DFT results

1. Cr3Si-type Mo3Al: RPBE (remark: not checked against measurements) electron-phonon coupling constant λ 0.326, transport e-ph coupling strength λtr 0.335, logarithmically averaged phonon energy ħω_log 23.4 meV
2. orthorhombic tricopper germanide, in the setting with a < b: PBEsol (remark: not checked against measurements) electron-phonon coupling constant λ 0.292, transport electron-phonon coupling constant λtr along a 0.309, transport electron-phonon coupling constant λtr along b 0.308, c-axis transport electron–phonon coupling constant 0.316, logarithmically averaged phonon energy ħω_log 14.9 meV
3. V (vanadium metal) [Im-3m]: PBEsol (remark: not checked against measurements; the phonons aren't converged) electron-phonon coupling constant λ 1.53, transport e-ph coupling strength λtr 1.47, logarithmically averaged phonon energy ħω_log 16.8 meV [expt.: electron–phonon coupling constant 0.6 (empirical, from tunnelling, Tc and specific heat)]
4. TiCr2 [Fd-3m]: PBEsol (remark: not checked against measurements) electron-phonon coupling constant λ 0.252, transport e-ph coupling strength λtr 0.253, logarithmically averaged phonon energy ħω_log 27.1 meV
5. Ti2AlN [P63/mmc]: RPBE (remark: not checked against measurements) electron-phonon coupling constant λ 0.273, transport electron-phonon coupling constant λtr along a 0.285, c-axis transport electron–phonon coupling constant 0.283, logarithmically averaged phonon energy ħω_log 33.5 meV
6. half-Heusler MgPtSb [F-43m]: r2SCAN (remark: not checked against measurements) electron-phonon coupling constant λ 0.402, transport e-ph coupling strength λtr 0.399, logarithmically averaged phonon energy ħω_log 12.2 meV
7. Re2C [P63/mmc]: r2SCAN (remark: not checked against measurements) electron-phonon coupling constant λ 0.260, transport electron-phonon coupling constant λtr along a 0.294, c-axis transport electron–phonon coupling constant 0.298, logarithmically averaged phonon energy ħω_log 30.8 meV
8. L12 VIr3: r2SCAN (remark: not checked against measurements) electron-phonon coupling constant λ 0.289, transport e-ph coupling strength λtr 0.308, logarithmically averaged phonon energy ħω_log 18.8 meV
9. fluorite-type PtIn2: RPBE (remark: not checked against measurements) electron-phonon coupling constant λ 0.359, transport e-ph coupling strength λtr 0.331, logarithmically averaged phonon energy ħω_log 9.59 meV
10. rocksalt titanium mononitride: r2SCAN (remark: not checked against measurements) electron-phonon coupling constant λ 0.757, transport e-ph coupling strength λtr 1.05, logarithmically averaged phonon energy ħω_log 33.2 meV
11. HfIr3 [Pm-3m]: PBEsol (remark: not checked against measurements) electron-phonon coupling constant λ 0.386, transport e-ph coupling strength λtr 0.396, logarithmically averaged phonon energy ħω_log 15.3 meV
12. delta-AuSn: r2SCAN (remark: not checked against measurements) electron-phonon coupling constant λ 0.541, transport electron-phonon coupling constant λtr along a 0.540, c-axis transport electron–phonon coupling constant 0.634, logarithmically averaged phonon energy ħω_log 6.71 meV